crystal & space group & case & theory & remark & result \\
\hline
DyAg3Ga2 & P6/mmm, no. 191 & lattice fixed to that of DyCu3Ga2 & DFT-PBEsol & - & maximum spin magnetic moment on a single atom 4.612 Bohr magnetons \\
La6LuScO2 & Fm-3m, no. 225 & (001) biaxial strain, ε = -0.5% & rMS-RPBEl & - & density of states N(E) averaged over approximately E_F ± 0.2 eV 0.842 states/eV per atom; strain energy E_s 0.541 meV atom⁻¹; average in-plane normal stress (+ tensile, − compressive) -0.480 GPa \\
Ba6ZrSe6S2 & I4/mmm, no. 139 & - & DFT-r2SCAN & - & ω_max(Γ) of the simulation cell 241.5 1/cm; alloy formation enthalpy from the Fm-3m parent compounds Ba6ZrS8 and Ba6ZrSe8 8.226 meV atom⁻¹ \\
BaCoNiP2 & I-4m2, no. 119 & - & DFT (LDA) & - & E_f -0.9 eV atom⁻¹ \\
Sr2Pt3Zn & R-3m, no. 166 & - & PET-MAD-S 1.6 (machine-learned potential) & - & atomic volume 20 Å³ per atom \\
Sr2SbCl & R-3m, no. 166 & - & DFT-r2SCAN & - & harmonic average of the effective mass of holes over crystal directions 0.553 mₑ \\
Li6YLuAs4 & C2/m & - & DFT-HSE06 & - & average distance between Y and its 6 nearest neighbours 2.957 Å; average distance between Lu and its 6 nearest neighbours 2.938 Å \\
Ba2ZrPbO6 & Fm-3m & - & DFT-r2SCAN & - & computed energy gap 2.8 eV \\
AgPSnS4 & Imma, no. 74 & - & DFT-PBEsol & - & atomic volume 21 Å³ per atom \\
Mn3Cu & Pm-3m, no. 221 & lattice fixed to that of Mn3Pt & DFT-PBEsol & - & computed energy gap 0.0 eV \\
Ti4SbN2S & P-6m2, no. 187 & lattice fixed to that of Ti4AsN2S & DFT-PBEsol & - & density of states N(E) averaged over approximately E_F ± 0.2 eV 0.422 states/eV per atom \\
Na5AuO2Te & P4/mmm, no. 123 & - & PET-OMAD-S (machine-learned potential) & - & Hill-averaged shear modulus G_H 13.70 GPa; polycrystalline Young's modulus (Hill) 36.10 GPa; C11 58.18 GPa; C12 12.77 GPa; C13 21.68 GPa; C33 71.65 GPa \\
HfSn2S3Se3 & P3m1, no. 156 & - & EV93 & - & computed E_g (direct) 1.634 eV \\
Si6SnC2Ge3 & Fmm2, no. 42 & - & GFN1-xTB (tight binding) & - & atomic volume 20 Å³ per atom \\
AgAuAlGaSe4 & I-4, no. 82 & - & HISS+SOC & - & m_e* 0.13 mₑ \\
KBO2 & I-42d & - & DFT-r2SCAN & - & static dielectric constant κ 11 \\
ScRh2CuB & P4/mmm, no. 123 & - & PET-OMat-S (machine-learned potential) & - & atomic volume 14 Å³ per atom \\
In2GaTeSe2 & P3m1 & -1.6% uniaxial strain along [11-20] & HISS & - & computed E_g (direct) 0.948 eV \\
GaSc2BP4 & Pm, no. 6 & - & MGGAC & - & density of states N(E) averaged over approximately E_F ± 0.2 eV 0.138 states/eV per atom \\
Cu2InScO4 & C2/m, no. 12 & - & DFT-r2SCAN & - & atomic volume 13 Å³ per atom \\
Sr2MnTeO6 & I4/m, no. 87 & - & DFT-HSE06 & not the ground state & computed energy gap 2.5 eV \\
Pd2InAl & Fm-3m, no. 225 & - & DFT-PBEsol & - & density of states N(E) averaged over approximately E_F ± 0.2 eV 0.321 states/eV per atom; mean magnitude of the group velocity on the Fermi surface 10.64 10⁵ m/s; Hill-averaged shear modulus G_H 30.60 GPa; polycrystalline Young's modulus (Hill) 86.10 GPa; C11 176.8 GPa; C12 142.8 GPa \\
PtAl4Ge & P4/mmm, no. 123 & - & DFT-PBEsol & without LO-TO splitting & highest phonon wavenumber at q = 0 (without LO–TO splitting) 360 1/cm \\
TlCdFI2 & P2_1/m, no. 11 & lattice fixed to that of TlCdFBr2 & DFT (LDA) & - & computed energy gap 1.8 eV \\
SrHfO3 & Cmcm & +2% biaxial strain in the (001) plane & DFT-r2SCAN & - & atomic volume 14 Å³ per atom \\
Mn3Mo & Immm, no. 71 & (001) biaxial strain, ε = -2.4% & WC & - & computed energy gap 0.0 eV \\
NaBaSF & P4/nmm, no. 129 & - & DFT-PBEsol & - & atomic volume 22 Å³ per atom \\
La2CrMoO8 & C2, no. 5 & - & DFT-HSE06 & doubtful & computed energy gap 2.4 eV \\
Ru3ZnGa2 & P4/mmm, no. 123 & - & DFT-r2SCAN & - & density 10.44 g/cc; average nearest-neighbor distance 2.581 Å; a-axis lattice constant 2.996 Å; cell parameter along the c axis 9.000 Å; average Ru-site bond length (8 nearest neighbors) 2.596 Å \\
FeCo2In2Ga2 & Fmmm & - & HISS & - & net magnetization 0.9 μ_B/atom \\
WMoSe4 & Cm, no. 8 & under an applied pressure of 6 GPa & PET-OMAD-S+D3(BJ) (machine-learned potential) & - & lowest Γ-point phonon frequency excluding acoustic modes (imaginary reported as negative) 107.9 1/cm \\
HfTiRu2 & Fm-3m, no. 225 & (001) biaxial strain, ε = +1.2% & DFT-PBEsol & without LO-TO splitting & highest phonon wavenumber at q = 0 (without LO–TO splitting) 238 1/cm \\